DFT results

With r²SCAN, we obtain for BaSrCl₂F₂ in P4mm a hole effective mass in the ab plane of 4.6 m₀ and a hole eff. mass (c direction) of 2.8 m₀.
With r²SCAN, we obtain for La4Zn3Ge in P4/mmm a V/N of 26.6 A^3/atom.
Calculations on Fr₂ZrTe₃ in Cmcm with r2SCAN+rVV10 yield a calculated bandgap of 1.03 eV.
Calculations on Pa2SeBr8 in C2/m with r2SCAN+rVV10 yield an electron effective mass parallel to the layers of 8.0 m₀, a conduction-band density-of-states effective mass of 16 m₀, a N_C (300 K) of 1.6e+21 cm^-3, an energy of the next conduction band above the lowest one of 0.00 eV, an effective mass of holes of 1.1 m₀ and a m_h* (∥ layers) of 0.77 m₀.
Calculations on Pt6AuGa in P4/mmm with r²SCAN yield a mean ε2 over 800–2500 nm (interband only, no Drude term) of 46.
With r²SCAN, we obtain for Cs₂TlGa₃F₁₂ in R3̄m a conduction-band density-of-states effective mass of 2.1 m₀, a N_C (300 K) of 7.6e+19 cm^-3, an energy of the next conduction band above the lowest one of 1.10 eV, an effective mass of holes of 11 m₀, a valence-band density-of-states effective mass of 18 m₀ and a 300 K effective density of valence-band states N_V of 2e+21 cm^-3.
With r²SCAN, we obtain for Li4Sr3Si2N6 in C2/m a bulk modulus B_0 of 99 GPa.
Calculations on K₂CoO₂ in P2₁/c with r2SCAN+U yield a conduction-band density-of-states effective mass of 0.74 m₀, a N_C (300 K) of 1.6e+19 cm^-3, a splitting between the lowest CB and the next like-spin CB of 0.40 eV, an effective mass of holes of 47 m₀, a valence-band density-of-states effective mass of 22 m₀ and a 300 K effective density of valence-band states N_V of 2.7e+21 cm^-3.
With r2SCAN+rVV10, we obtain for C₂P₄O₄S₄F₄ in P2/c a conduction-band density-of-states effective mass of 2.2 m₀, a N_C (300 K) of 8.1e+19 cm^-3, an energy of the next conduction band above the lowest one of 0.00 eV, an effective mass of holes of 1.9 m₀, a valence-band density-of-states effective mass of 1.8 m₀ and a 300 K effective density of valence-band states N_V of 6.3e+19 cm^-3.
With r2SCAN+U, we obtain for K₃Cu₂HP₄O₁₄ in P1̄ a maximum local spin magnetic moment μ_spin within a sphere of 0.76 μB.
Calculations on Tl₃AsPo₃ in R3m with r2SCAN+rVV10 yield a mean Bader charge on thallium atoms of 0.36 e, a mean Bader charge on arsenic atoms of -0.18 e and a mean Bader charge on polonium atoms of -0.30 e.
Calculations on Y2Sc3Pd2 in C2/m with r²SCAN yield a V/N of 23.7 A^3/atom.
Calculations on C₁₄H₁₀FNO₂ in P1̄ with r2SCAN+rVV10 yield a valence-band separation E_v1 − E_v2 of 0.11 eV.
With r²SCAN, we obtain for CaPd₄Sn₁₂ in Im3̄ an asymmetry parameter of the electric field gradient at Sn of 0.98.
With r²SCAN, we obtain for ScSi₂ in I4₁/amd a mean Bader charge on scandium atoms of 1.48 e and a mean Bader charge on silicon atoms of -0.74 e.
With HSE, we obtain for Rb₃BiO₃ in P2₁3 a calculated bandgap of 4.31 eV.